Simulation summary

crystal; space group; case; theory; remark; result
lithium metaniobate; #161; LiNbO3-type structure, in shear on (11-20) along [1-100], other stresses relaxed; r2SCAN; -; "strain normal to the plane (at 17.5% shear strain) 2.8 %; strain normal to the plane (at 19.2% shear strain) 3.4 %; strain normal to the plane (at 21% shear strain) 4.1 %"
wolfram; #229; in shear on (110) along [1-10], other stresses relaxed; r2SCAN; -; "strain normal to the plane (at 17.5% shear strain) 2.8 %; strain normal to the plane (at 19.2% shear strain) 3.5 %; strain normal to the plane (at 21% shear strain) 4.2 %"
carborundum; #186; 4H polytype, in shear on (0001) along [2-1-10], other stresses relaxed; r2SCAN; -; "strain normal to the plane (at 21% shear strain) 0.6 %; strain normal to the plane (at 24.5% shear strain) 0.7 %; strain normal to the plane (at 28% shear strain) 0.7 %; strain normal to the plane (at 31.5% shear strain) 0.7 %; strain normal to the plane (at 33.2% shear strain) 0.6 %; strain normal to the plane (at 34.1% shear strain) 0.6 %"
aluminium nitride; #186; ordered alloy with Mg substituting for 1 of 8 Al atoms, wurtzite structure, neutral Al7MgN8 cell of symmetry P3m1, in shear on (10-10) along [-12-10], other stresses relaxed; r2SCAN; -; "strain normal to the plane (at 21% shear strain) 2.6 %; strain normal to the plane (at 22.8% shear strain) 2.9 %; strain normal to the plane (at 24.5% shear strain) 3.2 %"
GaAs; F-43m; ordered alloy with Sb on 1 of 8 As sites, neutral Ga8As7Sb cell of symmetry F-43m, in shear on (111) along [11-2], other stresses relaxed; r2SCAN; -; "strain normal to the plane (at 42% shear strain) -1.3 %; strain normal to the plane (at 45.5% shear strain) -1.1 %"
titanium(III) nitride; #225; under a constant hydrostatic tension of 2 GPa, in shear on (110) along [1-10], other stresses relaxed, stress and strain counted from the hydrostatic state; r2SCAN; -; "strain normal to the plane (at 1.4% shear strain) 0.0 %; strain normal to the plane (at 3.5% shear strain) 0.2 %; strain normal to the plane (at 7% shear strain) 0.6 %; strain normal to the plane (at 10.5% shear strain) 1.5 %"
copper; #225; under a constant hydrostatic pressure of 8 GPa, in shear on (111) along [11-2], other stresses relaxed, stress and strain counted from the hydrostatic state; r2SCAN; -; "strain normal to the plane (at 14% shear strain) 0.2 %; strain normal to the plane (at 17.5% shear strain) 0.1 %"
ZrB2; P6/mmm; AlB2-type structure, in shear on (10-10) along [-12-10], other stresses relaxed; r2SCAN; -; "strain normal to the plane (at 1.4% shear strain) 0.0 %; strain normal to the plane (at 3.5% shear strain) 0.1 %; strain normal to the plane (at 7% shear strain) 0.3 %; strain normal to the plane (at 10.5% shear strain) 0.6 %; strain normal to the plane (at 14% shear strain) 1.1 %; strain normal to the plane (at 17.5% shear strain) 1.7 %"
carbon; #227; in shear on (111) along [1-10], other stresses relaxed; r2SCAN; -; "strain normal to the plane (at 1.4% shear strain) 0.0 %; strain normal to the plane (at 3.5% shear strain) 0.0 %; strain normal to the plane (at 7% shear strain) 0.2 %; strain normal to the plane (at 10.5% shear strain) 0.5 %; strain normal to the plane (at 14% shear strain) 0.9 %; strain normal to the plane (at 17.5% shear strain) 1.3 %"
HfN; Fm-3m; in shear on (001) along [110], other stresses relaxed; r2SCAN; -; "strain normal to the plane (at 21% shear strain) 1.5 %; strain normal to the plane (at 24.5% shear strain) 2.5 %; strain normal to the plane (at 28% shear strain) 4.0 %; strain normal to the plane (at 31.5% shear strain) 6.0 %"
elemental silicon; #227; ordered alloy with Be substituting for 1 of 16 Si atoms, neutral Si15Be cell of symmetry F-43m, in shear on (111) along [11-2], other stresses relaxed; r2SCAN; -; "strain normal to the plane (at 21% shear strain) -0.7 %; strain normal to the plane (at 24.5% shear strain) -0.8 %; strain normal to the plane (at 28% shear strain) -0.8 %; strain normal to the plane (at 31.5% shear strain) -0.8 %; strain normal to the plane (at 35% shear strain) -1.0 %; strain normal to the plane (at 38.5% shear strain) -1.3 %"
ruthenium monoaluminide; #221; under a constant hydrostatic pressure of 4 GPa, in shear on (110) along [001], other stresses relaxed, stress and strain counted from the hydrostatic state; r2SCAN; "run without spin, though a magnetic state lies lower at the highest stress; past the first instability in r2SCAN"; "strain normal to the plane (at 21% shear strain) 4.9 %; strain normal to the plane (at 24.5% shear strain) 6.1 %; strain normal to the plane (at 28% shear strain) 7.3 %; strain normal to the plane (at 31.5% shear strain) 8.4 %"